compound & symmetry & method & remark & mean electronic relative permittivity & long-wavelength refractive index (mean over directions) \\
\hline
RbNaPtC2 & P3m1 & DFT (PBEsol) & doubtful & 10.53 & 3.245 \\